Simulation summary

PtAg in P4/mmm, No. 123 was studied in DFT-LDA, where its basal-plane ρλ equals 6.595 10⁻¹⁶ Ω m² and its (ρλ)_c equals 14.07 10⁻¹⁶ Ω m². Within DFT (PBEsol), MoSi2-type Ti2Pd is found to have a basal-plane ρλ of 10.24 10⁻¹⁶ Ω m² and a (ρλ)_c of 13.71 10⁻¹⁶ Ω m². fluorite-type CoSi2 in Fm-3m (-3% uniaxial strain along [001]) was studied in DFT (r2SCAN), where its basal-plane ρλ equals 8.957 10⁻¹⁶ Ω m², its (ρλ)_c equals 9.938 10⁻¹⁶ Ω m², its strain energy equals 5.504 meV/atom and its uniaxial stress σ (positive in tension) equals -4.933 GPa. Ti2Cd in I4/mmm, No. 139 (keeping the Ti2Pd lattice) was studied in DFT (r2SCAN), where its basal-plane ρλ equals 9.959 10⁻¹⁶ Ω m² and its (ρλ)_c equals 24.46 10⁻¹⁶ Ω m². Within DFT (PBEsol), Ba2N in R-3m, No. 166 ((0001) biaxial strain, ε = +1.2%) is found to have a basal-plane ρλ of 23.47 10⁻¹⁶ Ω m², a (ρλ)_c of 79.25 10⁻¹⁶ Ω m², a strain energy of 1.851 meV/atom and an average in-plane stress (σ_xx + σ_yy)/2 (tensile > 0) of 0.710 GPa. AlIrAgCu in P3m1, No. 156 (keeping the RuIrAgCu lattice) was studied in DFT (r2SCAN), where its basal-plane ρλ equals 9.269 10⁻¹⁶ Ω m² and its (ρλ)_c equals 10.65 10⁻¹⁶ Ω m². Within DFT (r2SCAN), γ-CuTi-type ZrAg is found to have a basal-plane ρλ of 11.99 10⁻¹⁶ Ω m² and a (ρλ)_c of 16.63 10⁻¹⁶ Ω m². Within DFT (PBEsol), TiMoN2 in P-6m2, No. 187 (keeping the HfMoN2 lattice) is found to have a basal-plane ρλ of 9.188 10⁻¹⁶ Ω m² and a (ρλ)_c of 12.39 10⁻¹⁶ Ω m².